Calculations on NiAl (CsCl structure) Σ3 (111)[1-10] STGB containing Zn substituted for Ni (1.76 at/nm² of solute) with RPBE (remark: not checked against measurements) yield a segregation energy from the same sort of site in bulk NiAl (negative if bound) at the most stable site of -0.48 eV.